## SiO$_{2}$(101) (α-cristobalite, 4.9 single silanols/nm²), loss peak (mostly the symmetric C-H stretch of CH3 bonded to Si) in the infrared difference spectrum (after less before, reacting groups only, field normal to the surface, 20 cm-1 line width) of the step O-SiMe3* + Si2Cl6 → O-Si(SiCl3)Cl2* + SiMe3Cl (earlier: SiMe3(NMe2) binds at O-H and loses NMe2 as HNMe2; SiCl3 = trichlorosilyl), cell area 1.6 nm²
r2SCAN+rVV10 results
remark: not checked against measurements; the product may have lower forms
per-cell reduction in infrared intensity I$_{IR}$, from peak height as a single-line equivalent: 2.1 km/mol